DFT results

We ran r²SCAN on ScMg2CBi in P4/mmm and found that its main component V_zz of the EFG tensor at Sc is -12.9 ×10²¹ V/m², its Sc quadrupolar asymmetry parameter η_Q is 0.00, its Sc quadrupolar coupling constant C_Q (absolute value) is 68.6 MHz, its highest zero-field quadrupole resonance frequency of the Sc nuclei is 14.7 MHz, its main component V_zz of the EFG tensor at Mg is -4.80 ×10²¹ V/m² and its Mg quadrupolar asymmetry parameter η_Q is 0.16. When Mg2Se3O8 in C2/c, monoclinic is calculated with r²SCAN, the nearest-neighbour Se–O distance is 1.67 angstrom and the nearest-neighbour Mg–O distance is 2.02 angstrom.